Computed values

Q: What does DFT-LDA give for tetragonal tungsten disilicide?
A: The density of electronic states g(E) within roughly 0.4 eV on either side of the Fermi level is 0.124 states/eV per atom.

Task: estimate the DFT-LDA result for the (001) face of marcasite iron ditelluride (11.5 Å thick film) (remark: doubtful).
Answer: vacuum work function 5.06 eV